First-principles data

[optB88-vdW//r²SCAN+rVV10] bare tungsten(110), reaction Hf(MeCp)2Me(OMe) → C14H19HfO* + H* (by C-H scission; Hf(MeCp)2Me(OMe) = methoxo(methyl)bis(methylcyclopentadienyl)hafnium) at a full inhibitor layer of acetylacetone (enol) (bound by Hacac → C5H7O2* + ½ H2; 2.7 per nm²), simulation cell cross-section 1.48 nm² (remark: not checked against measurements; an unconfirmed saddle): apparent barrier (transition state vs. separated reactants) = 1.03 eV, transition-state energy relative to the adsorbed state = 2.01 eV, transition-state energy difference between the inhibited and uninhibited surfaces (inhibited − uninhibited, each at its best site) = 3.27 eV
[PBE0-D3(BJ) on r²SCAN+rVV10 geometries] fluorine-doped silicate glass (SiOF) with 7 at% F (Si36F8O68 supercell), reaction Si-O + HF → Si-F + H-O of one molecule with one Si-O bond, lowest obtained in a survey of bonds of the same type (remark: barely checked against measurements; the glass is a bond-switching model; probably about 0.2 eV too low, to judge by coupled cluster on molecules; the attacked bond doesn't fully break): E(TS) − E(free molecule) − E(empty glass) = 0.73 eV
[HSE06-D3(BJ)//r²SCAN+rVV10] amorphous Ta2O5 with 4.7 OH per nm², reaction [C2H3O2]* + HfCl4 → Cl* + [C2H3O2]HfCl3* at a full inhibitor layer of acetic acid (bound by AcOH + OH* → C2H3O2* + H2O; 3.9 per nm²), less one molecule per cell,, 1.27 nm² cell (remark: not checked against measurements; from a constrained structure, not a true saddle; one patch of a glass that a learned potential made; the slab has a lower form): apparent barrier (transition state vs. separated reactants) = -1.91 eV, transition-state energy relative to the adsorbed state = 0.24 eV
[ωB97M-V//r²SCAN+rVV10 with a CCSD(T) cluster correction] Si(110) slab with one H adsorbed on each Si atom of the top layer, reaction Si-H* + SiHCl3 → Si-Cl* + SiH2Cl2, simulation cell cross-section 1.25 nm² (remark: r2SCAN+rVV10 missed its lab check on barriers): apparent barrier (transition state vs. separated reactants) = 1.82 eV